Simulation summary

formula	system	functional	remark	net Bader charge of the platinum atom in the ground state [e]	net Bader charge of the core-ionized platinum atom, core-hole charge included [e]
Pt(111) surface with a 1/4 ML (2×2) oxygen overlayer in fcc hollow sites	surface Pt atom (bonded to 9 Pt, and to N of the adsorbate; 1.1 Å below the adsorbate-free surface's top heavy atom) beside reacted pyridine (split into C5H4N (on O and Pt) and H (on Pt)), surface concentration Γ = 0.94 nm⁻²	r²SCAN on r²SCAN+rVV10 geometries	other products may be lower	0.16	0.17